Task: estimate the vdW-DF2 result for NdCoSb2 (P4/nmm) (remark: doubtful: the cells may be in different spin or electronic states, so their differences needn't come from the stated change).
Answer: spin polarisation in the vicinity of the Fermi level 74.45 %